Computed values

crystal & symmetry & system & functional & remark & result \\
\hline
ZrZn$_{2}$Ga$_{3}$ & Cmmm & - & DFT-r2SCAN & - & electrons per atom (filled shells, Ga 4p) 2.5; band centre from the Fermi level (filled shells, Ga 4p) -3.93 eV \\
PrZnSn & P63/mmc & 119Sn Mössbauer spectrum & DFT-r2SCAN & - & isomer shift against CaSnO3 or SnO2 (Sn) 1.73 mm/s; quadrupole splitting (Sn) 0.44 mm/s; field gradient Vzz (Sn) -5.29 ×10²¹ V/m²; field gradient's asymmetry (Sn) 0.00 \\
C$_{3}$H$_{16}$F$_{7}$N & P6$_{3}$ & - & r2SCAN+rVV10 & - & mean Bader charge (C) 0.26 e; mean Bader charge (H) 0.36 e; mean Bader charge (N) -1.08 e; mean Bader charge (F) -0.78 e \\
Hf$_{3}$NiRu$_{2}$GaAl$_{2}$ & Amm2 & - & DFT-r2SCAN & - & quadrupole coupling size (Ru) 85.8 MHz; highest NQR line (Ru) 25.5 MHz; field gradient Vzz (Ga) 3.76 ×10²¹ V/m²; field gradient's asymmetry (Ga) 0.24; quadrupole coupling size (Ga) 15.5 MHz; highest NQR line (Ga) 7.85 MHz \\
NaZnSb & P4/nmm & - & DFT-r2SCAN & - & nearest neighbours (Zn–Sb) 2.76 Å; nearest neighbours (Na–Sb) 3.23 Å \\
Zr$_{5}$Au$_{3}$B & P6$_{3}$/mcm & - & DFT-r2SCAN & - & electrons per atom (filled shells, Zr 4d) 3.1; band centre from the Fermi level (filled shells, Zr 4d) -1.96 eV; electrons per atom (filled shells, Au 5d) 9.5; band centre from the Fermi level (filled shells, Au 5d) -5.20 eV; electrons per atom (filled shells, B 2p) 2.5; band centre from the Fermi level (filled shells, B 2p) -2.07 eV \\
Mn(SO$_{4}$)(OH)·2H$_{2}$O & P2$_{1}$/c & - & r2SCAN+U+rVV10 & - & magnetisation 0.37 T \\
Cs$_{3}$SiF$_{7}$ & P4/mbm & - & DFT-r2SCAN & - & gap slope with pressure 176 meV/GPa; calculated gap slope with log volume -4.74 eV; calculated least direct gap slope with log volume -4.74 eV; hydrostatic bulk modulus 26.9 GPa \\
K$_{2}$NpF$_{6}$ & Immm & - & DFT-r2SCAN & - & formation energy -3.66 eV per atom \\
HfTiNi & Cmcm & - & DFT-r2SCAN & - & states at the Fermi level 0.73 per eV per atom \\
ZrCoRhIn & F-43m & - & DFT-r2SCAN & - & shear modulus 72.6 GPa; Young's modulus 189 GPa; Poisson ratio 0.30; density 9.33 g/cm³; hydrostatic bulk modulus 160 GPa; universal anisotropy index 0.31 \\
Sc$_{2}$MgMnC & P4/mmm & - & DFT-r2SCAN & With all its spins parallel, the crystal lies 261 meV per spin above this order in r2SCAN, which is far more than in the model. So its spins don't follow the model, and none of these values can be relied on & Neel temperature 851 K; mean field temperature 1280 K; Curie Weiss temperature 292 K; magnon bandwidth 403 meV; fastest magnon speed 73 km/s \\
LaCuS2 & Pnma & - & DFT-r2SCAN & - & electron mass (along b) 0.66 m_e; electron mass (along c) 3.3 m_e; electron mass (along a) 4.0 m_e \\
TlYIn$_{2}$Br$_{6}$ & R3 & - & r2SCAN+rVV10 & - & electron density of states mass 4.0 m_e; effective density of conduction states at 300 K 2e+20 per cm³; distance to the next conduction band 0.39 eV; hole mass 3.3 m_e; hole density of states mass 3.6 m_e; effective density of valence states at 300 K 1.7e+20 per cm³ \\
Ba2VO4 & I4/mmm & - & r2SCAN+U & - & shear modulus 50.8 GPa; Young's modulus 130 GPa; Poisson ratio 0.28; density 6.09 g/cm³; hydrostatic bulk modulus 101 GPa; universal anisotropy index 0.61 \\
SrAg$_{2}$GaGe & I4mm & - & DFT-r2SCAN & - & quadrupole coupling size (Ge) 25.0 MHz; highest NQR line (Ge) 4.17 MHz \\
CaNiAsH$_{2}$ & P6$_{3}$/mmc & - & DFT-r2SCAN & - & volume 11.9 Å³ per atom \\
YTi6Sn4 & R-3m & - & DFT-r2SCAN & - & formation energy -0.50 eV per atom \\
TaRh$_{9}$Sn$_{2}$ & P4/mmm & - & DFT-r2SCAN & - & states at the Fermi level 0.66 per eV per atom \\
Sc3Rh2IrSn3 & P-62m & - & DFT-r2SCAN & - & interband ε2 (0.5 eV) 49; interband ε2 (0.75 eV) 19; interband ε2 (1 eV) 11; interband ε2 (1.25 eV) 10; interband ε2 (1.5 eV) 13; interband ε2 (2 eV) 24 \\
SrBr$_{2}$·2H$_{2}$O & C2/m & - & r2SCAN+rVV10 & - & electron density of states mass 0.40 m_e; effective density of conduction states at 300 K 6.4e+18 per cm³; distance to the next conduction band 0.90 eV; hole mass 1.4 m_e; hole density of states mass 4.3 m_e; effective density of valence states at 300 K 2.3e+20 per cm³ \\
CdClF & R-3m & - & r2SCAN+rVV10 & - & energy above hull 4 meV/atom; cohesive energy 3.15 eV/atom; density 4.93 g/cm³ \\
La$_{4}$PtTe$_{2}$Se & P2/m & - & r2SCAN+rVV10 & - & volume 31.1 Å³ per atom \\
MgPt$_{2}$Zn$_{2}$ & P4/mbm & - & DFT-r2SCAN & - & mean Bader charge (Mg) 1.60 e; mean Bader charge (Pt) -1.24 e; mean Bader charge (Zn) 0.44 e \\